Calculated properties

Q: What does collision-limit rate theory on PW6B95-D3(BJ)//ωB97X-D3(BJ) give for the gas-phase formation of TiH4 and HI from TiH3I and H2 by protonolysis (remark: the same calculation in ωB97M-V missed its lab check on rates; no saddle was found, and the real rate may be far lower)?
A: The log10 rate constant (upper bound, cm3 molecule-1 s-1, 100 °C, high-P limit) is -35.5, the log10 rate constant (upper bound, cm3 molecule-1 s-1, 200 °C, high-P limit) is -29.9, the log10 rate constant (upper bound, cm3 molecule-1 s-1, 300 °C, high-P limit) is -26.3 and the log10 rate constant (upper bound, cm3 molecule-1 s-1, 400 °C, high-P limit) is -23.7.

Task: estimate the harmonic transition-state theory on r2SCAN+rVV10//rev-vdW-DF2 result for the Si2Cl6* → SiCl2SiCl3* + Cl* step on Mo3Si(110) with Si termination and 7.4 Cl per nm² preadsorbed (in-plane cell area 1.35 nm²) (remark: the same calculation in rev-vdW-DF2 missed its lab check on clean surfaces' barriers; the barrier may be too high, as the path starts above the reactants' lowest state; the layer rearranges into a higher form than its reference, and a lower one may exist; may be too fast, as any rise to the separated fragments isn't counted).
Answer: log10 k_fwd (s⁻¹) at 200 °C -13.4, log10 k_fwd (s⁻¹) at 300 °C -9.1, log10 k_fwd (s⁻¹) at 400 °C -6.0 and decadic logarithm of the reactive sticking coefficient at 300 °C in the absence of blocking by the layer -22.1

Task: estimate the result of a mean-field microkinetic model on optB88-vdW//rev-vdW-DF2 (worse than guessing on published processes) for thermal ALD of NiSi on Ni/Si-terminated NiSi(010) (axes b < a < c) from Ni(EtCp)2, then SiH4 (doses: 10 Pa for 2 s then 100 Pa for 10 s, with 5 s purges) (remark: this model missed its lab check; growth from the precursor alone may be false; the model has no sink for the precursor's carbon, so any that stays limits growth; unlimited, CVD-like growth from an endless supply of gas, off the film's composition, with solid C favoured; the precursor alone deposits more if its residues can form a compound).
Answer: net Ni growth per cycle at 400 °C 1.7 atoms/nm² and net Si growth per cycle at 400 °C 3.3 atoms/nm²

Task: estimate the PBEsol on r2SCAN geometries result for molybdenum diffusion by exchange with a vacancy in tetragonal Al3 Ru2 (I4/mmm) (on the Ru sublattice, in a pair with one Ru vacancy) (remark: the same calculation in r2SCAN missed its lab check; an upper bound).
Answer: activation energy of diffusion at a fixed vacancy concentration 2.97 eV